Computed values

Rb5AsS4F2 in Amm2 by r2SCAN+rVV10 shifted to the HSE06 gap => E_onset (direct absorption, α = 1/μm) 3.59 eV, computed blueshift of the absorption onset from the bandgap 0.39 eV, E_onset (direct absorption, α = 10/μm) 4.25 eV, α_dir(589 nm) 0.00 per μm, theoretical maximum power conversion efficiency of a 0.5 μm thick solar cell from direct absorption 1.0 %
Li5TaO5 (lithium tantalum oxide) in C2/m, No. 12 by r2SCAN shifted to the HSE06 gap => E_onset (direct absorption, α = 1/μm) 5.65 eV, computed blueshift of the absorption onset from the bandgap 0.24 eV, E_onset (direct absorption, α = 10/μm) 6.11 eV, α_dir(589 nm) 0.00 per μm, theoretical maximum power conversion efficiency of a 0.5 μm thick solar cell from direct absorption 0.0 %
Na2DyWO4(PO4) in Ibca, No. 73 by r2SCAN shifted to the HSE06 gap (remark: 4f levels left out) => E_onset (direct absorption, α = 1/μm) 6.51 eV, computed blueshift of the absorption onset from the bandgap 0.05 eV, E_onset (direct absorption, α = 10/μm) 6.76 eV, α_dir(589 nm) 0.00 per μm, theoretical maximum power conversion efficiency of a 0.5 μm thick solar cell from direct absorption 0.0 %
C13HF9N2 in P-1, No. 2 by r2SCAN+rVV10 shifted to the HSE06 gap => E_onset (direct absorption, α = 1/μm) 4.00 eV, computed blueshift of the absorption onset from the bandgap 0.01 eV, E_onset (direct absorption, α = 10/μm) 4.00 eV, α_dir(589 nm) 0.00 per μm, theoretical maximum power conversion efficiency of a 0.5 μm thick solar cell from direct absorption 0.0 %
CsTl2AsO4 in Imm2 by r2SCAN shifted to the HSE06 gap => E_onset (direct absorption, α = 1/μm) 3.75 eV, computed blueshift of the absorption onset from the bandgap 0.04 eV, E_onset (direct absorption, α = 10/μm) 4.42 eV, α_dir(589 nm) 0.00 per μm, theoretical maximum power conversion efficiency of a 0.5 μm thick solar cell from direct absorption 0.4 %
LiMnFeF6 (lithium manganese iron fluoride) in P321, No. 150 by r2SCAN+U shifted to the HSE06 gap => E_onset (direct absorption, α = 1/μm) 3.20 eV, computed blueshift of the absorption onset from the bandgap 0.04 eV, E_onset (direct absorption, α = 10/μm) 3.28 eV, α_dir(589 nm) 0.00 per μm, theoretical maximum power conversion efficiency of a 0.5 μm thick solar cell from direct absorption 2.3 %
Sr2(CN2)ICl in Cm, No. 8 by r2SCAN shifted to the HSE06 gap => E_onset (direct absorption, α = 1/μm) 5.63 eV, computed blueshift of the absorption onset from the bandgap 0.38 eV, E_onset (direct absorption, α = 10/μm) 5.85 eV, α_dir(589 nm) 0.00 per μm, theoretical maximum power conversion efficiency of a 0.5 μm thick solar cell from direct absorption 0.0 %
C30H18N6 in P-1, No. 2 by r2SCAN+rVV10 shifted to the HSE06 gap => E_onset (direct absorption, α = 1/μm) 2.85 eV, computed blueshift of the absorption onset from the bandgap 0.00 eV, E_onset (direct absorption, α = 10/μm) 2.90 eV, α_dir(589 nm) 0.00 per μm, theoretical maximum power conversion efficiency of a 0.5 μm thick solar cell from direct absorption 5.4 %
C10H8O4 in C2/c, No. 15 by r2SCAN+rVV10 shifted to the HSE06 gap => E_onset (direct absorption, α = 1/μm) 5.72 eV, computed blueshift of the absorption onset from the bandgap 0.09 eV, E_onset (direct absorption, α = 10/μm) 5.77 eV, α_dir(589 nm) 0.00 per μm, theoretical maximum power conversion efficiency of a 0.5 μm thick solar cell from direct absorption 0.0 %
Cs2AuBr (cesium gold bromide) in P4/mmm, No. 123 by r2SCAN+rVV10 shifted to the HSE06 gap => E_onset (direct absorption, α = 1/μm) 3.21 eV, computed blueshift of the absorption onset from the bandgap 0.54 eV, E_onset (direct absorption, α = 10/μm) 3.39 eV, α_dir(589 nm) 0.00 per μm, theoretical maximum power conversion efficiency of a 0.5 μm thick solar cell from direct absorption 2.2 %
NaTlNpCl6 (sodium thallium neptunium chloride) in P-31c, No. 163 by r2SCAN+rVV10 shifted to the HSE06 gap => E_onset (direct absorption, α = 1/μm) 3.12 eV, computed blueshift of the absorption onset from the bandgap 0.16 eV, E_onset (direct absorption, α = 10/μm) 4.53 eV, α_dir(589 nm) 0.00 per μm, theoretical maximum power conversion efficiency of a 0.5 μm thick solar cell from direct absorption 2.3 %
Y4AlSbS9 in Aea2, No. 41 by r2SCAN shifted to the HSE06 gap => E_onset (direct absorption, α = 1/μm) 3.28 eV, computed blueshift of the absorption onset from the bandgap 0.09 eV, E_onset (direct absorption, α = 10/μm) 3.50 eV, α_dir(589 nm) 0.00 per μm, theoretical maximum power conversion efficiency of a 0.5 μm thick solar cell from direct absorption 2.3 %
KTi2V3O12 (potassium titanium vanadium oxide) in R-3c, No. 167 by r2SCAN shifted to the HSE06 gap => E_onset (direct absorption, α = 1/μm) 3.81 eV, computed blueshift of the absorption onset from the bandgap 0.25 eV, E_onset (direct absorption, α = 10/μm) 4.25 eV, α_dir(589 nm) 0.00 per μm, theoretical maximum power conversion efficiency of a 0.5 μm thick solar cell from direct absorption 0.3 %
RaMnP2O7 in P-1, No. 2 by r2SCAN+U shifted to the HSE06 gap => E_onset (direct absorption, α = 1/μm) 6.21 eV, computed blueshift of the absorption onset from the bandgap 0.84 eV, E_onset (direct absorption, α = 10/μm) 7.63 eV, α_dir(589 nm) 0.00 per μm, theoretical maximum power conversion efficiency of a 0.5 μm thick solar cell from direct absorption 0.0 %
LiAgI2 (lithium silver iodide) in P3m1, No. 156 by r2SCAN+rVV10 shifted to the HSE06 gap => E_onset (direct absorption, α = 1/μm) 3.38 eV, computed blueshift of the absorption onset from the bandgap 0.03 eV, E_onset (direct absorption, α = 10/μm) 4.42 eV, α_dir(589 nm) 0.00 per μm, theoretical maximum power conversion efficiency of a 0.5 μm thick solar cell from direct absorption 1.7 %
SrPaBr6 (strontium protactinium bromide) in C2/c, No. 15 by r2SCAN+rVV10 shifted to the HSE06 gap => E_onset (direct absorption, α = 1/μm) 4.50 eV, computed blueshift of the absorption onset from the bandgap 1.16 eV, E_onset (direct absorption, α = 10/μm) 5.84 eV, α_dir(589 nm) 0.00 per μm, theoretical maximum power conversion efficiency of a 0.5 μm thick solar cell from direct absorption 0.3 %
β-AgCuPO4 by r2SCAN shifted to the HSE06 gap => E_onset (direct absorption, α = 1/μm) 3.18 eV, computed blueshift of the absorption onset from the bandgap 0.03 eV, E_onset (direct absorption, α = 10/μm) 3.24 eV, α_dir(589 nm) 0.00 per μm, theoretical maximum power conversion efficiency of a 0.5 μm thick solar cell from direct absorption 2.9 %
RbLi2YBr6 (rubidium lithium yttrium bromide) in R3, No. 146 by r2SCAN+rVV10 shifted to the HSE06 gap => E_onset (direct absorption, α = 1/μm) 5.55 eV, computed blueshift of the absorption onset from the bandgap 0.02 eV, E_onset (direct absorption, α = 10/μm) 5.60 eV, α_dir(589 nm) 0.00 per μm, theoretical maximum power conversion efficiency of a 0.5 μm thick solar cell from direct absorption 0.0 %
K6Na2MnW6O24·12H2O in R-3m, No. 166 by r2SCAN+U shifted to the HSE06 gap => E_onset (direct absorption, α = 1/μm) 4.03 eV, computed blueshift of the absorption onset from the bandgap 0.02 eV, E_onset (direct absorption, α = 10/μm) 4.05 eV, α_dir(589 nm) 0.00 per μm, theoretical maximum power conversion efficiency of a 0.5 μm thick solar cell from direct absorption 0.0 %
FrEuMo2O8 (francium europium molybdenum oxide) in P-3m1, No. 164 by r2SCAN+U shifted to the HSE06 gap => E_onset (direct absorption, α = 1/μm) 3.83 eV, computed blueshift of the absorption onset from the bandgap 0.03 eV, E_onset (direct absorption, α = 10/μm) 7.64 eV, α_dir(589 nm) 0.00 per μm, theoretical maximum power conversion efficiency of a 0.5 μm thick solar cell from direct absorption 0.2 %
Cs2ThBrCl5 in I4mm, No. 107 by r2SCAN+rVV10 shifted to the HSE06 gap => E_onset (direct absorption, α = 1/μm) 6.12 eV, computed blueshift of the absorption onset from the bandgap 0.24 eV, E_onset (direct absorption, α = 10/μm) 6.21 eV, α_dir(589 nm) 0.00 per μm, theoretical maximum power conversion efficiency of a 0.5 μm thick solar cell from direct absorption 0.0 %
C12H12O2S in P1, No. 1 by r2SCAN+rVV10 shifted to the HSE06 gap => E_onset (direct absorption, α = 1/μm) 3.40 eV, computed blueshift of the absorption onset from the bandgap 0.09 eV, E_onset (direct absorption, α = 10/μm) 4.81 eV, α_dir(589 nm) 0.00 per μm, theoretical maximum power conversion efficiency of a 0.5 μm thick solar cell from direct absorption 1.6 %
AcCrAsO6 in C2, No. 5 by r2SCAN+U shifted to the HSE06 gap => E_onset (direct absorption, α = 1/μm) 2.83 eV, computed blueshift of the absorption onset from the bandgap 0.02 eV, E_onset (direct absorption, α = 10/μm) 3.97 eV, α_dir(589 nm) 0.00 per μm, theoretical maximum power conversion efficiency of a 0.5 μm thick solar cell from direct absorption 5.5 %
C12H9NO4S2 in P-1, No. 2 by r2SCAN+rVV10 shifted to the HSE06 gap => E_onset (direct absorption, α = 1/μm) 4.70 eV, computed blueshift of the absorption onset from the bandgap 0.14 eV, E_onset (direct absorption, α = 10/μm) 4.79 eV, α_dir(589 nm) 0.00 per μm, theoretical maximum power conversion efficiency of a 0.5 μm thick solar cell from direct absorption 0.0 %
C6H9NO3 in Pca21, No. 29 by r2SCAN+rVV10 shifted to the HSE06 gap => E_onset (direct absorption, α = 1/μm) 6.23 eV, computed blueshift of the absorption onset from the bandgap 0.03 eV, E_onset (direct absorption, α = 10/μm) 6.46 eV, α_dir(589 nm) 0.00 per μm, theoretical maximum power conversion efficiency of a 0.5 μm thick solar cell from direct absorption 0.0 %
ScGa2AlO6 (scandium gallium aluminum oxide) in C2/c, No. 15 by r2SCAN shifted to the HSE06 gap => E_onset (direct absorption, α = 1/μm) 5.17 eV, computed blueshift of the absorption onset from the bandgap 0.17 eV, E_onset (direct absorption, α = 10/μm) 6.08 eV, α_dir(589 nm) 0.00 per μm, theoretical maximum power conversion efficiency of a 0.5 μm thick solar cell from direct absorption 0.0 %
Gd3O4Br in Cmcm, No. 63 by r2SCAN shifted to the HSE06 gap => E_onset (direct absorption, α = 1/μm) 5.79 eV, computed blueshift of the absorption onset from the bandgap 0.29 eV, E_onset (direct absorption, α = 10/μm) 6.04 eV, α_dir(589 nm) 0.00 per μm, theoretical maximum power conversion efficiency of a 0.5 μm thick solar cell from direct absorption 0.0 %
C12H28O4P2PtS4 in P-1, No. 2 by r2SCAN+rVV10 shifted to the HSE06 gap => E_onset (direct absorption, α = 1/μm) 3.85 eV, computed blueshift of the absorption onset from the bandgap 0.11 eV, E_onset (direct absorption, α = 10/μm) 4.85 eV, α_dir(589 nm) 0.00 per μm, theoretical maximum power conversion efficiency of a 0.5 μm thick solar cell from direct absorption 0.1 %
C12H16Cs2N12O16Zn in C2/m, No. 12 by r2SCAN+rVV10 shifted to the HSE06 gap => E_onset (direct absorption, α = 1/μm) 6.38 eV, computed blueshift of the absorption onset from the bandgap 0.21 eV, E_onset (direct absorption, α = 10/μm) 6.53 eV, α_dir(589 nm) 0.00 per μm, theoretical maximum power conversion efficiency of a 0.5 μm thick solar cell from direct absorption 0.0 %
Rb2InRhO4 (rubidium indium rhodium oxide) in P-3m1, No. 164 by r2SCAN shifted to the HSE06 gap => E_onset (direct absorption, α = 1/μm) 3.20 eV, computed blueshift of the absorption onset from the bandgap 0.09 eV, E_onset (direct absorption, α = 10/μm) 3.25 eV, α_dir(589 nm) 0.00 per μm, theoretical maximum power conversion efficiency of a 0.5 μm thick solar cell from direct absorption 2.8 %
Fr2MnSe2 (francium manganese selenide) in Ibam, No. 72 by r2SCAN+rVV10 shifted to the HSE06 gap => E_onset (direct absorption, α = 1/μm) 2.96 eV, computed blueshift of the absorption onset from the bandgap 0.29 eV, E_onset (direct absorption, α = 10/μm) 3.58 eV, α_dir(589 nm) 0.00 per μm, theoretical maximum power conversion efficiency of a 0.5 μm thick solar cell from direct absorption 4.5 %
C18H32N4O4 in P-1, No. 2 by r2SCAN+rVV10 shifted to the HSE06 gap => E_onset (direct absorption, α = 1/μm) 6.13 eV, computed blueshift of the absorption onset from the bandgap 0.15 eV, E_onset (direct absorption, α = 10/μm) 6.28 eV, α_dir(589 nm) 0.00 per μm, theoretical maximum power conversion efficiency of a 0.5 μm thick solar cell from direct absorption 0.0 %